Computed values

| Compound | Symmetry | System | Functional | Lowest ω_opt(Γ) (< 0 if imaginary) [cm^-1] |
|---|---|---|---|---|
| Sr2AgO2I | R-3m | - | SevenNet-l3i5+D3(BJ) (machine-learned potential) | 48.06 |
| Ta4Al23 | P63/mmc, no. 194 | in the unit cell of V4Al23 | SevenNet-0 (machine-learned potential) | 42.17 |
| ordered Zn0.5Hg0.5S0.5Se0.5 | P3m1, no. 156 | - | PBEsol | 34.85 |
| ordered Si0.5Sn0.5 | P63mc, no. 186 | +1% isotropic strain within the (0001) plane | r2SCAN | 52.67 |
| K2ZnSnSe4 | I-42m | - | SevenNet-0 (machine-learned potential) | 50.84 |
| Co2PdCu2 | C2/m, no. 12 | - | PET-OMat-S (machine-learned potential) | 115.8 |
| ScAgS2 | P3m1, no. 156 | - | MACE-MPA-0 (machine-learned potential) | 49.78 |
| KSiN5O2 | P21/c, no. 14 | - | MACE-MPA-0 (machine-learned potential) | 20.44 |
| HfMo2 | Fd-3m, no. 227 | - | PET-OMat-S (machine-learned potential) | 136.8 |
| KrF3 | P21/c | at 1 GPa | HSE06+D3(BJ) | 32.78 |
| Mn3NP | Cmcm | - | PBEsol | 128.1 |
| Bi3Sb2Se | Immm, no. 71 | - | HSE06 | -88.02 |